With r²SCAN, we obtain for HfGeF₆ in Fm-3m a formation energy relative to the convex hull of 116 meV/atom, a cohesive energy of 5.19 eV atom⁻¹, a density of 3.98 g/cm3 and a DFT+SOC formation energy of -3.249 eV atom⁻¹.